Simulation summary

RPBE gives an isolated Pt adatom on Pd(100) (remark: the same calculation in r2SCAN+rVV10 missed its lab check on barriers; the slab's magnetism may be an artefact) an adatom migration barrier for hopping in the most favourable direction of 0.919 eV and an exchange diffusion barrier with a surface atom of 0.621 eV. RPBE gives a single Al adatom on the Al_0.75Mo_0.25 surface alloy on Al(111) (alloyed in the top layer only) (remark: not checked against measurements; the added element's arrangement is assumed) an adatom migration barrier for hopping in the most favourable direction of 0.459 eV and an exchange diffusion barrier with a surface atom of 0.103 eV.